crystal	space group	method	mean plasma energy ħω_p [eV]
Nb2Te	No. 129	r2SCAN, from the Fermi surface	2.47
Zn3Ni2Ge	No. 227	r2SCAN, from the Fermi surface	4.77
InCoHf2	No. 123	r2SCAN, from the Fermi surface	3.91
hexagonal close-packed Ru	-	r2SCAN, from the Fermi surface	8.99